[B2GP-PLYP-D3(BJ)//ωB97X-D3(BJ)] the gas-phase ion-pair formation e⁻ + TiO(OH)2 → TiO(OH)⁺ + OH⁻ + e⁻ (remark: not checked against measurements): thermochemical threshold energy at 0 K = 10.53 eV